{"compound": "c-indium(III) oxide", "method": "an optimally tuned hybrid (PBE-based, with a spin-orbit correction)", "calculated optimally tuned hybrid-functional separation between the lowest direct gap and the fundamental gap [eV]": 0.00}
{"compound": "monoclinic As3 P1 Si2 Zn2", "space_group": "C2, monoclinic", "method": "an optimally tuned hybrid (PBE-based, with a spin-orbit correction)", "calculated optimally tuned hybrid-functional separation between the lowest direct gap and the fundamental gap [eV]": 0.00}